First-principles data

crystal	case	method	remark	result
amorphous SiO₂ surface bearing 1.4 free OH groups per square nanometer	etch step (*O)3SiF + HF(g) → (*O)2SiF2 + *OH (HF breaking the Si-O back bond), at the Si that starts bonded to F at 1.58, O at 1.63, O at 1.63 and O at 1.65 Å, whose 1.65 Å bond breaks, 1.45 nm² cell	r2SCAN+rVV10	this method missed its lab check on barriers; one patch of a glass that a learned potential made; one site of one small amorphous model; other bonds change too; the surface is metastable, as it has a lower form	E_act (adsorbed reactants → TS) 1.28 eV; energy of the transition state with respect to the infinitely separated reactants 0.65 eV; reverse barrier 2.82 eV
otherwise H-terminated Si(001)-(2×1)	reaction SiH3CH3(g) → SiH2CH3* + H* (dissociative adsorption) at neighbouring atoms of two dimers in one row (bare Si and bare Si), 2.36 nm² cell	rev-vdW-DF2//r2SCAN+rVV10	r2SCAN+rVV10 missed its lab check on barriers	barrier height referenced to the adsorbed state 0.09 eV; ETS − E(separated reactants) -0.39 eV; reverse barrier 2.08 eV; overall reaction barrier, maximum energy rise from any state to a subsequent state 0.09 eV